lithium copper chromium telluride (Li2Cu2CrTe4) in C2/m
functional: PBEsol
cell volume per atom: 21 Å³/atom

AuGaSTe in P3m1
functional: r²SCAN+D3(BJ)
enthalpy of formation: -0.1 eV per atom

intermetallic TiPt2Ni in I4/mmm
functional: LDA
cell volume per atom: 13 Å³/atom

ordered In0.5Ga0.5Se in P4_2/m
functional: M06-SX
computed VBM–CBM gap: 2.4 eV

palladium lead germanide (Pd9Pb2Ge) in P-3m1, on the lattice of Pd9SnPb2
functional: PBEsol
density of states within about 0.4 eV of the Fermi energy: 0.454 states/eV per atom

Te3Se4 in C2/m, at 3 GPa
functional: r²SCAN+D3(BJ)
distance from selenium to the furthest atom in its first coordination sphere: 2.860 angstrom
relative volume variation: -8.881 %

calcium bismuth oxide (Ca4Bi2O) in I4/mmm
functional: PBEsol
computed VBM–CBM gap: 0.7 eV

lithium barium cobalt hydride (LiBaCoH6) in F-43m
functional: r²SCAN-L
me*: 0.96 m₀

hafnium palladium nickel silicide (HfPdNi2Si4) in Pm
functional: LDA
remark: doubtful: it includes the strain energy of another functional's geometry
enthalpy of formation: -0.5 eV per atom

intermetallic Y6PdIn2 in P-62m
functional: HSE06
computed VBM–CBM gap: 0.0 eV

intermetallic Sr3Al in P4/mmm
functional: HSE12s
computed VBM–CBM gap: 0.0 eV

intermetallic YbAu2 in P6/mmm
functional: HSE06
remark: 4f levels left out
computed VBM–CBM gap: 0.0 eV

Nb4MoSi3C8 in P3m1
functional: PET-OMat-S (machine-learned potential)
shear modulus (VRH average): 56.41 GPa
VRH-averaged elastic modulus E: 153.8 GPa
elastic constant C11: 288.1 GPa
elastic constant C12: 122.2 GPa
elastic constant C13: 124.1 GPa
elastic constant C33: 375.1 GPa

C6H10Cl4N4Ni in P-1
functional: HSE06+D3(BJ)
remark: doubtful
directional harmonic mean hole mass ⟨1/mh*⟩⁻¹: 4.944 m₀

In2Al5P6As in R3m
functional: rMS-RPBEl
me*: 0.35 m₀

zircon-type LuPO4
functional: LDA
computed minimum direct band gap: 5.936 eV
lab value: band gap = 8.27 eV (approximate value)

silver indium tin antimonide (Ag4InSn2Sb) in I4/mmm
functional: r²SCAN
cell volume per atom: 24 Å³/atom

C42F28 in P-1
functional: SevenNet-0+D3(BJ) (machine-learned potential)
remark: doubtful: it relaxed to a cell whose proportions differ from the given one's by over 8%; without LO-TO splitting
top zone-centre optical mode: 1601 cm⁻¹

SrLiP in P63/mmc
functional: optPBE-vdW
shear modulus (VRH average): 37.80 GPa
VRH-averaged elastic modulus E: 88.93 GPa
elastic constant C11: 104.8 GPa
elastic constant C12: 19.97 GPa
elastic constant C13: 23.48 GPa

C2H6IAs in Pbca, on the lattice of C2H6ISb
functional: HSE06+D3
computed VBM–CBM gap: 4.0 eV

NaSnAs in R-3m
functional: r²SCAN+rVV10
ρ: 4.739 g/cc
mean nearest-neighbor separation: 2.825 angstrom
unit-cell parameter a: 4.332 angstrom
c-axis lattice parameter: 28.03 angstrom
avg. NN distance at the Na site (7 neighbors): 3.014 angstrom

Ge6Se5 in C2/m
functional: r²SCAN
avg. NN distance at the Ge site (5 neighbors): 2.817 angstrom

Nb2Re2S5Te3 in P3m1, +2% biaxial strain in the (0001) plane
functional: r²SCAN+rVV10
density of states within about 0.4 eV of the Fermi energy: 0.723 states/eV per atom

Fe5Co2Ni in I4/mmm, -1% biaxial strain in the (001) plane
functional: BEEF-vdW
density of states within about 0.2 eV of the Fermi energy: 0.846 states/eV per atom
DOS spin polarization near EF: -65.44 %
highest spin magnetic moment among all atomic sites: 2.706 Bohr magnetons

intermetallic Co3Ni3In2 in R3m
functional: PET-OMat-S (machine-learned potential)
remark: without LO-TO splitting
top zone-centre optical mode: 237 cm⁻¹

KYHfTiO6 in F-43m
functional: TASK
me*: 0.60 m₀

indium telluride (InTe2) in P-3m1
functional: HSE06
density of states within about 0.2 eV of the Fermi energy: 0.479 states/eV per atom
⟨vF⟩: 8.769 10⁵ m/s
shear modulus (VRH average): 13.10 GPa
VRH-averaged elastic modulus E: 36.15 GPa
elastic constant C11: 79.38 GPa
elastic constant C12: 37.65 GPa

intermetallic Nb2TaAu2 in I4/mmm
functional: PET-MAD-S 1.6 (machine-learned potential)
shear modulus (VRH average): 57.77 GPa
VRH-averaged elastic modulus E: 154.6 GPa
elastic constant C11: 197.8 GPa
elastic constant C12: 152.8 GPa
elastic constant C13: 121.2 GPa
elastic constant C33: 248.4 GPa

WPt6Ti5 in Cmmm, on the lattice of WRu6Ti5
functional: r²SCAN
computed VBM–CBM gap: 0.0 eV

intermetallic PtAg2Au2 in Cm
functional: PET-OMAD-S (machine-learned potential)
shear modulus (VRH average): 37.87 GPa
VRH-averaged elastic modulus E: 105.2 GPa
isotropic Poisson ratio (VRH): 0.389
polycrystalline longitudinal sound velocity: 3.563 km/s
polycrystalline transverse sound velocity: 1.521 km/s
elastic Debye temperature θD: 201.7 K

intermetallic Pd3PtNi6 in Cm, Cm order with 36% unlike pairs
functional: PBEsol
magnetic moment per atom: 0.5 μB/atom

intermetallic Au6In5Bi in R32, +1.5% uniaxial strain along [1-100]
functional: HSE06
cell volume per atom: 23 Å³/atom